At the r2SCAN+rVV10 level, SnSbSe3 [R3m] (wavelength: 633, thickness: 10) shows a color coordinate b* of 0.0, a metric chroma (C*) of 1, a solar absorptance of a flat surface of 53 %, a luminous transmittance in daylight (10 nm film) of 19 %, a width of the energy window where the principal components of Re ε differ in sign of 0.00 eV and a difference in %R between polarizations (λ = 633 nm) of 5 points.